PBEsol run on C4Si in #160, uniaxially strained by +1.2% along [0001] finished: volume = 7.6 Å³/atom
optB86b-vdW run on Sn9Si2C in #156, uniaxially strained by -0.8% along [1-100] finished: density of states within about 0.4 eV of the Fermi level = 0.222 states/eV per atom